Task: estimate the scalar-relativistic LDA result for an isolated pair of neutral Na and Xe atoms (lowest electronic state found, relative to the separate atoms) (remark: not checked against measurements).
Answer: interaction energy ΔE_int at 0.2 Å 10438.7 eV, interaction energy ΔE_int at 0.25 Å 6434.9 eV, interaction energy ΔE_int at 0.3 Å 4279.9 eV, interaction energy ΔE_int at 0.4 Å 2116.9 eV, interaction energy ΔE_int at 0.45 Å 1531.0 eV and interaction energy ΔE_int at 0.5 Å 1135.3 eV

Q: What does scalar-relativistic ωB97M-V give for an isolated pair of neutral Zn and Pb atoms (lowest electronic state found, relative to the separate atoms) (remark: not checked against measurements; lacks spin-orbit coupling, which matters here)?
A: The interaction energy ΔE_int at 1.1 Å is 132.1 eV, the interaction energy ΔE_int at 1.2 Å is 83.93 eV, the interaction energy ΔE_int at 1.3 Å is 53.82 eV, the interaction energy ΔE_int at 1.4 Å is 34.80 eV, the interaction energy ΔE_int at 1.5 Å is 22.59 eV and the interaction energy ΔE_int at 1.6 Å is 14.65 eV.